First-principles data

LiFe6Ge5 (space group R-3m) by r²SCAN -> elastic shear modulus 73 GPa, Young's modulus E 181 GPa
Sr(N3)2 (space group P2_1/m) by r²SCAN+rVV10 -> elastic shear modulus 15 GPa, Young's modulus E 41 GPa
K3AsSe4 (space group Pnma) by r²SCAN -> elastic shear modulus 9 GPa, Young's modulus E 22 GPa
TiPd7Pb2 (space group I4/mmm) by r²SCAN -> elastic shear modulus 34 GPa, Young's modulus E 93 GPa
MnGa2O4 (space group Fd-3m) by r²SCAN+rVV10 -> elastic shear modulus 68 GPa, Young's modulus E 182 GPa
rutile SnO2 (space group P42/mnm) by r²SCAN+rVV10 -> elastic shear modulus 98 GPa, Young's modulus E 256 GPa; vs experimental value: shear modulus 101.7 GPa, Young's modulus 263 GPa (298 K)
KCaFe4P4 (space group P4/mmm) by GGA-PBEsol -> elastic shear modulus 57 GPa, Young's modulus E 138 GPa
ScVGe (space group I4/mmm) by r²SCAN -> elastic shear modulus 59 GPa, Young's modulus E 147 GPa
Sr16Co7CrNb8O48 (space group C2/m) by r²SCAN+U -> elastic shear modulus 97 GPa, Young's modulus E 245 GPa
Ca2RuZn3 (space group R-3m) by r²SCAN -> elastic shear modulus 33 GPa, Young's modulus E 87 GPa
Pr2CuGa7 (space group P4mm) by r²SCAN -> elastic shear modulus 38 GPa, Young's modulus E 99 GPa
SrNiTeO6 (space group P312) by r²SCAN+U+rVV10 -> elastic shear modulus 56 GPa, Young's modulus E 144 GPa
ScTe (space group P6_3/mmc) by r²SCAN+rVV10 -> elastic shear modulus 35 GPa, Young's modulus E 91 GPa
La3B2N4 (space group Immm) by r²SCAN -> elastic shear modulus 79 GPa, Young's modulus E 200 GPa
NaZn2F5 (space group Cmcm) by r²SCAN+rVV10 -> elastic shear modulus 24 GPa, Young's modulus E 65 GPa
FeCo6 (space group I4/mmm) by r²SCAN -> elastic shear modulus 109 GPa, Young's modulus E 277 GPa